Calculated properties

LC-ωPBE-D3(BJ)/SMD//B3LYP-D4 with no outer waters and a literature proton hydration energy gives the aqueous equilibrium [Ru(C2H3N3)(H2O)5]²⁺ ⇌ [Ru(C2H2N3)(H2O)5]⁺ + H⁺ (ligand, in any protonation state: 1,2,4-triazole) (remark: the same calculation in ωB97M-V/SMD missed its lab check; the method's mean absolute error on like measurements is 4.1 log units) an acidity constant pK_a at 25 °C of 8.4.
PBE0-D3(BJ) gives gaseous Ta(NtBu)(OH)3 a dipole moment of 2.48 D, a HOMO level of -7.17 eV, a computed HOMO–LUMO gap of 6.60 eV, a zero-point correction of 436.6 kJ mol⁻¹, a molar entropy under standard conditions of pressure, 298 K of 465 J/(mol K) and a harmonic frequency of the strongest IR band of 3960 cm^-1.
B3LYP-D4/C-PCM gives the intermediate in the aqueous cleavage of the Si-O bond of Si(OH)3-OGe(OH)3 (a cluster model of SiGe's oxide) by OH⁻ (3 further explicit waters, etchant at 1 mol/L, associative path; at this point: adduct) a distance between the central Si and the leaving O of 1.800 Å.
harmonic transition-state theory on RPBE//rev-vdW-DF2 gives the reaction WCl* + H* → W* + HCl* on Si-terminated tetragonal WSi2(112) (remark: only an estimate, as no saddle converged) a log10(k_f/s⁻¹) at 200 °C, per site at unit coverages of -16.0, a log10(k_f/s⁻¹) at 300 °C, per site at unit coverages of -10.7, a log10(k_f/s⁻¹) at 400 °C, per site at unit coverages of -7.1 and a log10 of the reverse reaction rate per site in s⁻¹ at unit coverages and 300 °C of 12.8.
DFT-r2SCAN gives Bi on Zn's site in wurtzite ZnO in P63mc a net atomic charge of Bi from Bader analysis, defect charge state +1 of 1.85 e.
r2SCAN+rVV10//rev-vdW-DF2 predicts that RuO2 adsorbed on Ru(0001) (remark: the same calculation in rev-vdW-DF2 missed its lab check) has an E_ads (negative if bound) of -5.51 eV and a formation energy with Ru(s), H2O(g) and H2(g) as reference states of 0.99 eV.
PBE0-D3(BJ) predicts that the gas-phase reaction Ti(CH3)2Cp2 → TiCp2 + C2H6 (remark: not checked against measurements) has a heat of reaction, ΔH, at 298 K of -1.1 kJ mol⁻¹ and a Δ_rS(298 K, 1 bar) of 176 J/(mol K).
DFT-r2SCAN predicts that H at the Rh/β-Si3N4 coincidence phase boundary, (111) plane of Rh against (0001) plane of β-Si3N4 (most stable interstitial site, one solute atom per 1.56 nm², matched at 25:3 surface cells, rotated by 30°, Si3N4 strained by 2% and 2%) (remark: not checked against measurements; an idealized interface, with no sites tried inside the Si3N4) has an energy change on moving the solute from an interstitial site in bulk Rh to the segregation site of -0.74 eV.
DFT-r2SCAN predicts that vacancy-mediated aluminum diffusion in zirconium in P63/mmc (on Zr's site, paired with a vacancy of Zr) (remark: not checked against measurements) has a migration energy in the (001) plane of 1.13 eV, an E_m (3D), upper bound of 1.26 eV, a maximum saddle-point energy of the dopant-moving jumps, with the lowest dopant–vacancy pair as zero of 1.13 eV and an E_b(solute–vacancy), with E_b > 0 for attraction of -0.02 eV.
HSE06 ΔSCF on r2SCAN+rVV10 geometries predicts that a surface O atom (bonded to Ga and In, and to Ti of the adsorbate; 0.4 Å below the adsorbate-free surface's top heavy atom) beside the adsorbed product of the step O-H* + Ti(NMe2)4 → O-Ti(NMe2)3* + HNMe2 on a-InGaZnO4 (6.9 OH/nm²) (coverage 0.86 per nm²) (remark: its lab check passed, but had no case like this; one small patch, and a learned potential made the glass; the surface is metastable, as it has a lower form; the product may have lower forms) has an O 1s BE (vs. E_vac of the adsorbate-free surface, one-point calibration to experiment) of 534.89 eV and an O 1s core-level shift with respect to the substrate line of 0.35 eV.
LAK on r2SCAN geometries predicts that a Zn atom (bonded to 4 O; 3.80 Å from the defect) at an O vacancy holding one H (charge -1; as H on metal; the missing O was bonded to 1 Ga and 3 Zn; nearest metals Ga at 1.7 Å, Zn at 2.0 Å, Zn at 2.5 Å, Zn at 2.6 Å and Zn at 3.3 Å) in In-Ga-Zn oxide (amorphous, 1:1:4 metal atomic ratio) (remark: such values missed their lab check; a learned potential made the glass; it may ionize in a larger cell; metals trap two of the electrons, and in HSE06 such forms are almost never as stable as charge +1; includes a lasting rearrangement of the glass) has a ⁶⁷Zn quadrupolar coupling constant C_Q of 18.4 MHz.
HSE06 (partly with r2SCAN force constants) + T-matrix predicts that substitutional strontium on the aluminum site in sapphire (aluminium oxide) (charge -1, Sr relaxed off the site) (remark: not checked against measurements; the defect's scattering is probably a little low; a weak resonance can come from the cell's size) has a frequency of resonant phonon scattering of 3.6 THz.